Calculated properties

rock-salt NZr (space group Fm-3m, No. 225), diffusion of Zr-site Ge via Zr vacancies, path: the lowest for long-range travel | GGA-PBEsol (remark: a rival form or path lies close; not checked against measurements) | lowest principal value of the saddle's elastic dipole less the ground state's orientation average (positive if it expands the crystal): 4.5 eV | middle principal value of the saddle's elastic dipole less the ground state's orientation average (positive if it expands the crystal): 8.1 eV | highest principal value of the saddle's elastic dipole less the ground state's orientation average (positive if it expands the crystal): 23.4 eV
c-AsB, diffusion of interstitial Zn, path: the lowest for long-range travel, charge +2 | r²SCAN (remark: not checked against measurements) | lowest principal value of the saddle's elastic dipole less the ground state's orientation average (positive if it expands the crystal): -2.9 eV | middle principal value of the saddle's elastic dipole less the ground state's orientation average (positive if it expands the crystal): 5.2 eV | highest principal value of the saddle's elastic dipole less the ground state's orientation average (positive if it expands the crystal): 5.2 eV